{"compound": "TiOF", "space_group": "Pmmn, No. 59", "method": "DFT-PBE", "ΔEf [eV per atom]": -3.02}
{"compound": "PCl9", "space_group": "P4/nmm, No. 129", "method": "r2SCAN+D4", "net magnetization [μB per atom]": 0.00}
{"compound": "ordered BeTe0.75Se0.25", "space_group": "P-4m2, No. 115", "method": "DFT (r2SCAN)", "net magnetization [μB per atom]": 0.00}
{"compound": "W2Cl7", "space_group": "C2", "method": "r2SCAN+U+rVV10", "mass density [g cm⁻³]": 4.29, "energy relative to the most stable decomposition products [meV per atom]": 97}
{"compound": "AgClF", "space_group": "Pmmn", "method": "r2SCAN+rVV10", "largest atomic magnetic moment [μB]": 0.46, "net magnetization [T]": 0.00, "E(lowest non-FM order) − E(FM) [meV per magnetic atom]": -3.4}
{"compound": "Rb2Pt3S4", "space_group": "Fmmm, No. 69", "method": "HSEsol", "calculated min. direct gap [eV]": 2.57, "calculated band gap in the presence of spin-orbit coupling [eV]": 2.39, "mass density [g cm⁻³]": 6.59, "energy relative to the most stable decomposition products [meV per atom]": -5}
{"compound": "AlCrO3", "space_group": "R3c, No. 161", "method": "hybrid DFT (HSE06)", "electronic band gap at the HSE06 level [eV]": 4.76}
{"compound": "Ca2Pd9B6", "space_group": "P6/mmm, No. 191", "method": "DFT (r2SCAN)", "average volume per atom [Å3/atom]": 14.5}
{"compound": "LiLa2RuO6", "space_group": "R-3", "method": "r2SCAN+rVV10", "ΔEf [eV per atom]": -2.76}
{"compound": "ZnAl3ZrN5", "space_group": "R3m", "method": "hybrid DFT (HSE06)", "average volume per atom [Å3/atom]": 11.1}
{"compound": "KSrAs", "space_group": "P4/nmm, No. 129", "method": "r2SCAN+rVV10", "ΔEf [eV per atom]": -0.95}
{"compound": "SrIn2S4", "space_group": "Fddd, No. 70", "method": "HSE06, on r2SCAN's cells", "HSE06 band gap volume deformation potential [eV]": -1.51, "dE_g/dP (HSE06) [meV per GPa]": 41}